{"compound": "monoclinic ZrO2", "space_group": "P21/c", "system": "Al on Zr's site next to N on O's site, charge -1, spin 1/2, on the O site with 3 Zr at a mean 2.09 Å, about C1 symmetry, nucleus: O with 3 Zr at 2.05 to 2.16 Å, 2.82 Å from the atom with the most spin", "method": "r2SCAN on HSE06 geometries", "remark": "this charge is never the stable one", "electric quadrupole interaction constant eQV_zz/h of O-17 [MHz]": 0.60, "atomic spin population (Voronoi partitioning) [electrons]": 0.034}
{"compound": "pseudomorphic Si on Si0.75Ge0.25(001)", "system": "Si atom (bonded to 4 Si at 2.36 to 2.37 Å; 4.1 Å from the defect's centre; 0.7 Å into the Si from the interface) at interstitial H (charge +1; 1.3 Å into the Si from the interface) in a stack", "method": "HSE06 ΔSCF", "remark": "atoms' shifts narrowly missed their lab check; one small model of the interface; the frozen core made Si's shifts 12% too large in test molecules", "defect-induced shift in the Si 2p binding energy of the same atom [eV]": 0.30}